First-principles data

crystal	space group	case	functional	remark	result
ScAl7N8	Cm	lithium interstitial, alloy with an ordered atomic arrangement	DD-RSH-CAM	a lower state may be missing; the carriers may be the host's own; this method missed its lab check on levels	zero phonon line (hole capture at charge 0) 5.69 eV; relaxation energy (hole capture at charge 0) 1.11 eV; mean phonon energy (hole capture at charge 0) 74 meV; lower bound on the Huang Rhys factor (hole capture at charge 0) 14.9; classical barrier to nonradiative capture (hole capture at charge 0) 4.74 eV; emission peak if radiative (hole capture at charge 0) 4.58 eV
Ru (ruthenium)	P63/mmc	adsorbed Br* on the (0001) facet, close-packed type A step with a fourfold microfacet, unreconstructed (01-19) vicinal slab, step types alternating between A and B, terraces of mean width 10.5 Å, 8.1 Å of step length per Br atom	GGA-PBEsol	the same calculation in r2SCAN+rVV10 missed its lab check	binding energy to the step (from its best terrace site to its best step site, positive if it gathers at steps) 0.16 eV; change in the step energy per length (on moving the Br from the terrace to the step) -19 meV/Å; log10 of the ratio of its best step site's occupancy to its best terrace site's (dilute Boltzmann estimate at 25 °C) 2.7; log10 of the ratio of its best step site's occupancy to its best terrace site's (dilute Boltzmann estimate at 200 °C) 1.7; log10 of the ratio of its best step site's occupancy to its best terrace site's (dilute Boltzmann estimate at 400 °C) 1.2
Y2O3(111) (bixbyite, hydroxylated, bridging OH: 3.1 nm⁻²)	-	surface O atom (bonded to 3 Y, and to Zn of the adsorbate; 0.2 Å below the adsorbate-free surface's top heavy atom) beside the adsorbed product of the step O-H* + ZnEt2 → O-ZnEt* + C2H6, adsorption density 0.52 nm⁻²	PBEsol ΔSCF on r2SCAN+rVV10 geometries	its lab check passed, but had no case like this; the product may have lower forms	core-level O 1s binding energy (from the vacuum level of the adsorbate-free surface, calibrated to one measured line) 533.70 eV; core-level O 1s binding-energy shift (relative to the substrate's own line) 0.56 eV
gaseous CoCl2(AsH3)	-	name: (arsine)dichlorocobalt	binary-encounter-Bethe (BEB) theory on Hartree-Fock orbitals with an ωB97M-V threshold	not checked against measurements	total electron-impact ionization cross section at 10 eV 0.00789 Å²; total electron-impact ionization cross section at 12 eV 0.235 Å²
Ta2O5 in the amorphous state	-	one Ne atom, deepest energy well in a single cell, centered 2.38 Å from the closest atom of the undisturbed matrix, with a closest contact of 2.49 Å between Ne and O	rev-vdW-DF2 on r2SCAN+rVV10 geometries	not checked against measurements; a learned potential made the glass	solution energy (from the free gas, negative if bound) 0.15 eV
reaction GeH2(GeH3)-GeH3 + H2O (Ge-Ge cleavage, aqueous, Ge cluster model)	-	pure water, 2 explicit water molecules added, direct adduct-free alternative to the lowest pathway identified	r2SCAN-D4/SMD//B3LYP-D4	this method missed its lab check; rough, as a constrained structure stands in for a saddle; ωB97M-V's barriers for Ge and SiGe are far above those from measured etch rates	Gibbs energy barrier at 25 °C (largest rise from the reactants or any minimum reached first) 175.8 kJ/mol
SnS-type PbSnSeTe monolayer with Sn and Se on top and Pb and Te on the bottom	-	uniform ferroelectric switching at fixed lattice constants, s = path length over every atom	r2SCAN+rVV10	not checked against measurements	energy relative to the start at s = 0.11 Å 9.4 meV per 4-atom cell; energy relative to the start at s = 0.29 Å 47.7 meV per 4-atom cell; energy relative to the start at s = 0.42 Å 66.8 meV per 4-atom cell; energy relative to the start at s = 0.56 Å 72.3 meV per 4-atom cell; energy relative to the start at s = 0.68 Å 68.1 meV per 4-atom cell; energy relative to the start at s = 0.8 Å 51.9 meV per 4-atom cell
cubic scandium oxide	-	platinum hopping between interstitial positions, path: the lowest for long-range travel, charge +2	HSE	a rival form or path lies close; not checked against measurements	lowest principal value of the saddle's elastic dipole less the ground state's orientation average (positive if it expands the crystal) -2.6 eV; middle principal value of the saddle's elastic dipole less the ground state's orientation average (positive if it expands the crystal) 8.7 eV; highest principal value of the saddle's elastic dipole less the ground state's orientation average (positive if it expands the crystal) 14.3 eV
amorphous In-Ga oxide (In:Ga = 2:1)	-	In atom (bonded to 5 O at 2.03 to 2.13 Å), defect-free, quenched sample 5	r²SCAN	such values missed their lab check, which had only other elements; a learned potential made the glass	quadrupole coupling C_Q of ¹¹⁵In 139 MHz; field-gradient asymmetry η 0.61
ZnO (zinc oxide)	-	carbon replacing oxygen, M_tot = 2 μ_B at q = 0, M_tot = 1 μ_B at q = -1	HISS	this method missed its lab check	transition level above valence band (0/-1) 2.82 eV; transition level below conduction band (0/-1) 0.64 eV
surface reaction Ru(CH3)Cl3* + H* ⟶ RuCl3* + CH4* on the Al/Ru-terminated RuAl(110) slab	-	-	harmonic transition-state theory on optB88-vdW//rev-vdW-DF2	the same calculation in rev-vdW-DF2 missed its lab check on barriers; the saddle is only one stage's, and another may be higher; DFT didn't follow the whole path	log10 of the forward rate constant in s⁻¹ (200 °C, per site at unit coverages) 3.8; log10 of the forward rate constant in s⁻¹ (300 °C, per site at unit coverages) 5.5; log10 of the forward rate constant in s⁻¹ (400 °C, per site at unit coverages) 6.8; log10 of the backward rate constant in s⁻¹ (300 °C, per site at unit coverages) 8.4
amorphous indium gallium zinc oxide with an atomic ratio of In:Ga:Zn = 1:4:1	-	O atom (bonded to 1 In and 2 Ga; 2.91 Å from the defect) at an O vacancy (charge 0; the missing O was bonded to 1 In, 2 Ga and 1 Zn; nearest metals Ga at 1.5 Å, Zn at 1.8 Å, In at 2.3 Å, Ga at 2.8 Å and Zn at 3.1 Å)	r²SCAN	such values missed their lab check; a learned potential made the glass; the sign means little, as η is near 1	quadrupole coupling C_Q of ¹⁷O 5.92 MHz; field-gradient asymmetry η 0.98
monoclinic hafnium oxide	-	tantalum interstitial, lowest-energy configuration for each charge state	HSE	the supercell may bias an open shell's anisotropy; not checked against measurements	change in formation energy at a hydrostatic volume change of -1.5% (charge 0) 256 meV; change in formation energy at a hydrostatic volume change of +1.5% (charge 0) -245 meV; change in formation energy at -2% biaxial strain in the (001) plane (charge 0) 560 meV; change in formation energy at +2% biaxial strain in the (001) plane (charge 0) -485 meV; change in formation energy at -1% strain under uniaxial stress along [100] (charge 0) 108 meV; change in formation energy at +1% strain under uniaxial stress along [100] (charge 0) -105 meV
TiSi2 (titanium disilicide)	Cmcm	silicon interstitial	PBEsol + transition-state theory with r2SCAN vibrations	the same calculation in r2SCAN missed its lab check on diffusion in compounds	log10 of the defect's own diffusion coefficient in cm²/s at 300 °C (along c) -10.1
a shorted capacitor of polar (Pca21) Hf0.5Zr0.5O2 (001) between Ti-ended TiN(111) electrodes	-	8 cation planes thick, ordered alloy, rock-salt TiN strained to fit the film, abrupt single-domain model, polarization counted from cubic fluorite, with 1/2 O removed and 1/2 F added for each outermost cation at its top interface, polarized away from the top interface	r2SCAN+rVV10	not checked against measurements; the film became distorted at an interface; the reference film became distorted at an interface; includes any change in the interface's reconstruction	energy change from the stoichiometric interface (relative to O2 and F2 at 0 K, uncorrected) 0.95 eV per O replaced
uncovered Cu(111) surface	-	reaction Ta(NMe2)5 → Ta(NMe2)4* + NMe2* (dissociative adsorption), periodic surface cell, 0.88 nm²	transition-state theory on r2SCAN+rVV10	this method missed its lab check on barriers; crowded by its periodic images	log10 of the rate constant of crossing the barrier in s⁻¹ (from the adsorbed state, 100 °C) -3.3; log10 of the rate constant of crossing the barrier in s⁻¹ (from the adsorbed state, 200 °C) 0.2; log10 of the rate constant of crossing the barrier in s⁻¹ (from the adsorbed state, 300 °C) 2.4; log10 of the rate constant of crossing the barrier in s⁻¹ (from the adsorbed state, 400 °C) 4.0
elementary step CH3CH2OH* → CH2CH2OH* + H* on Ir(111) precovered with 1.9 cyclopentadienyl groups per nm²	-	cell cross-section 1.61 nm^2	harmonic transition-state theory on optB88-vdW//rev-vdW-DF2	the same calculation in rev-vdW-DF2 missed its lab check on clean surfaces' barriers; the layer has a lower arrangement that the search missed	log10 of the forward rate constant in s⁻¹ (200 °C) 3.0; log10 of the forward rate constant in s⁻¹ (300 °C) 4.5; log10 of the forward rate constant in s⁻¹ (400 °C) 5.6; log10 of the backward rate constant in s⁻¹ (300 °C, per site at unit coverages) 4.4
reaction Zr(CH3)* → Zr* + CH3* on Al-terminated D023-ZrAl3(110)	-	-	optB88-vdW//rev-vdW-DF2	this method puts whole depositions too far uphill	reaction energy (each species adsorbed separately) 0.35 eV
CuAl2 (copper dialuminide)	I4/mcm	vacancy-mediated vanadium diffusion, on the Al sublattice, in a pair with one Al vacancy	optB86b-vdW on r2SCAN geometries	the same calculation in r2SCAN missed its lab check; an upper bound	activation energy of diffusion at a fixed vacancy concentration 0.63 eV
amorphous indium gallium zinc oxide with an atomic ratio of In:Ga:Zn = 2:3:1	-	O atom (bonded to 2 Ga and 2 Zn; 3.40 Å from the defect) at an O vacancy (charge +2; the missing O was bonded to 2 In and 2 Zn; nearest metals In at 1.8 Å, Zn at 2.0 Å, Zn at 2.3 Å, In at 3.0 Å and Ga at 3.3 Å)	LAK on r2SCAN geometries	such values missed their lab check; a learned potential made the glass	quadrupole coupling C_Q of ¹⁷O 2.83 MHz
HfZrO4	Pc	La on Hf's site next to W on Hf's site, an ordered alloy, in its lowest form at each charge	HSE	not checked against measurements	lowest principal value of the elastic dipole (positive if it expands the crystal) (charge +1, Fermi level at the valence band top) 8.1 eV; middle principal value of the elastic dipole (positive if it expands the crystal) (charge +1, Fermi level at the valence band top) 15.5 eV; highest principal value of the elastic dipole (positive if it expands the crystal) (charge +1, Fermi level at the valence band top) 16.0 eV
bare Ti-terminated TiN(111)	-	etch step CH3Cl(g) → CH3 (on 3 Ti) + Cl (on 3 Ti) (CH3Cl breaking its C-Cl bond), 0.93 nm^2 surface supercell	r2SCAN+rVV10	not checked against measurements; no saddle was found; r2SCAN+rVV10's magnetism here may be an artefact	activation barrier (from the start of the path) 0.00 eV
dissociation of SiH4* into SiH3* and H* on the Si-terminated Mo3Si(110) surface precovered with 17.7 Si atoms/nm²	-	cell cross-section 1.35 nm^2	optB88-vdW//rev-vdW-DF2	the same calculation in rev-vdW-DF2 missed its lab check on clean surfaces' barriers; the surface itself rearranges; the layer rearranges into a lower form than its reference; the saddle has no imaginary mode on a rigid slab; the search may have missed a lower arrangement of the layer	reverse activation barrier from the separately adsorbed products 1.33 eV
GaAl3P4	P-43m	Ni on Al's site, an ordered alloy, with the pure elements as reservoirs	rev-vdW-DF2 with HSE06 band edges	not checked against measurements	formation energy with Fermi level in mid gap 2.43 eV; most stable charge with Fermi level in mid gap -1 e
breaking of the Si-O bond in a cluster model of SiO2, Si(OH)2F-OSiH3, on reaction with F⁻ in the aqueous phase	-	no further explicit solvent waters, etchant at 1 M, associative pathway	DLPNO-CCSD(T)/CBS//B3LYP-D4 plus ωB97M-V/SMD solvation	this method missed its lab check; the change with temperature is unreliable; with so few waters the barrier may be far off	log10 of the Eyring rate per bond in s⁻¹ (80 °C, 1 mol/L of etchant) 2.8
homogeneous gas-phase protolytic reaction between NbF5 and PH3 producing Nb(PH2)F4 and HF	-	-	ωB97M-V//ωB97X-D3(BJ)	-	Eckart tunneling factor at the highest transition state (100 °C) 1.3; Eckart tunneling factor at the highest transition state (200 °C) 1.2; Eckart tunneling factor at the highest transition state (300 °C) 1.1; Eckart tunneling factor at the highest transition state (400 °C) 1.1
splitting of the germanium model compound GeH2(GeH3)-GeH3 at the Ge-Ge bond by the HF2⁻ anion in water	-	6 extra explicit H2O, [etchant] = 1 M, direct route, no adduct	ωB97M-V/SMD//B3LYP-D4	this method missed its lab check	Gibbs energy of the reactant complex relative to the separated reactants (25 °C) 29.6 kJ/mol; Gibbs energy of the intermediate relative to the separated reactants (with the bond broken and a new group on the center, 25 °C) 150.0 kJ/mol; Gibbs energy of the second transition state relative to the separated reactants (H transfer, 25 °C) 152.4 kJ/mol; Gibbs energy of the product complex relative to the separated reactants (25 °C) 30.9 kJ/mol
polar orthorhombic (Pca21) HfO2 with S on 1.56% of the anion sites	-	stress-free, Hf32O63S cell	r2SCAN+rVV10	-	density 10.497 g/cm³; effective polar phonon frequency 306 cm-1
Ag dissolved interstitially in a-SiCN:H with 21% H	-	q = 0 e, averaged over the simulation cells	r²SCAN	the glass is a bond-switching model; charge or spin leaves the guest in some cells; the guest binds to a flaw of the glass in some cells	Bader charge of Ag (at the start of migration) 0.15 e; net spin moment (at the start of migration) 1 μB; distance from Ag to its nearest atom (at the start of migration) 1.94 Å; strain energy of the glass (at the start of migration) 0.43 eV
FE Hf0.5Zr0.5O2(001) (Pca2_1) between Si-terminated CoSi2(001) plates with no voltage across them	-	8 cation planes thick, ordered alloy, fluorite-type CoSi2 strained to fit the film, abrupt single-domain model, polarization counted from cubic fluorite, with 1/2 O added and 1/2 H added for each outermost cation at its top interface, polarized away from the top interface	RPBE on r2SCAN+rVV10 geometries	the same calculation in HSE06 missed its lab check; the electrode is strained by up to 5.1%; an electrode reconstructed	electron barrier (interface that the polarization points away from) 2.16 eV; electron barrier (interface that the polarization points toward) 1.44 eV; hole barrier (interface that the polarization points away from) 1.97 eV; hole barrier (interface that the polarization points toward) 2.69 eV
homogeneous gas-phase protolytic reaction between W(NH2)Cl5 and NH3 producing W(NH2)2Cl4 and HCl	-	-	ωB97M-V//ωB97X-D3(BJ)	-	Eckart tunneling factor at the highest transition state (100 °C) 1.7; Eckart tunneling factor at the highest transition state (200 °C) 1.4; Eckart tunneling factor at the highest transition state (300 °C) 1.2; Eckart tunneling factor at the highest transition state (400 °C) 1.2
Pt(111) with adsorbed AlH3(N(CH3)3)	-	-	rev-vdW-DF2	this method missed its lab check	adsorption energy (negative if bound) -0.49 eV; formation energy (against Al(s), CH4(g), NH3(g) and H2(g)) 2.12 eV